formula & space group & theory & result \\
\hline
PbPd & #194 & PBEsol & total magnetic moment per atom 0.00 μ_B/atom \\
TiSiO4 & Cmmm & HSE06 & calculated VBM–CBM gap 2.67 eV \\
Zr3W2Al3B & P63/mcm & a learned potential, quasi-harmonic to first order, on a structure that the potential relaxed and DFT didn't & direction-averaged linear CTE at 300 K (MLIP) 5.9 ppm/K; mean linear thermal expansion coefficient from 300 to 1000 K predicted by a machine-learning potential 6.5 ppm/K; mean Grüneisen constant at 300 K using a machine-learned force field 1.31; thermal pressure coefficient at 300 K from a machine-learning potential 2.88 MPa/K; a-axis CTE at 300 K (MLIP) 6.7 ppm/K; b-axis CTE at 300 K (ML potential) 6.7 ppm/K \\
D022 Pd$_3$Nb & #139 & r2SCAN & minimum plasma frequency over all directions 3.61 eV; free-carrier plasma frequency along the direction where it is highest 4.93 eV; rms group velocity of electrons at the Fermi energy 5.12 10⁵ m/s; electron mean free path–resistivity product λρ_0 13.4 10⁻¹⁶ Ω m²; ρ × λ (best axis) 11.5 10⁻¹⁶ Ω m²; ρ × λ (worst-case axis) 19.6 10⁻¹⁶ Ω m² \\
OsSb2 & Pnnm & DD-r2SCANH with spin-orbit coupling & difference between the lowest direct and fundamental band gaps (E$_{dir}$ − E$_g$) in DD-r2SCANH 0.36 eV \\
CaCl2 & Pbcn & r2SCAN+rVV10 & min. optical phonon freq. 48 1/cm; negative-permittivity bandwidth in the 30–330 cm⁻¹ range 75 1/cm \\
LaFePO & P4/nmm & PBEsol, fully quasi-harmonic & average linear CTE at 300 K from full quasi-harmonic PBEsol calculations 7.5 ppm/K \\
AgHoTe2 & P-421m & perturbation theory (PBEsol) & ε$_∞$ (AMSET input) 12.3 \\